Simulation summary

OH-terminated m-HfO2(-111) (terminal OH: 2.3 nm⁻², bridging OH: 2.3 nm⁻²), surface O atom (bonded to H and 3 Hf; donating an H bond to Cl; 1.1 Å below the adsorbate-free surface's top heavy atom) beside reacted SiMe2Cl2 (split into C2H6ClSi (on Hf and O) and Cl (on Hf)), at a coverage of 0.76/nm²
functional: PBEsol ΔSCF on r2SCAN+rVV10 geometries
remark: its lab check passed, but had no case like this; other products may be lower
core-level O 1s binding energy (from the vacuum level of the adsorbate-free surface, calibrated to one measured line): 536.87 eV
core-level O 1s binding-energy shift (relative to the substrate's own line): 1.53 eV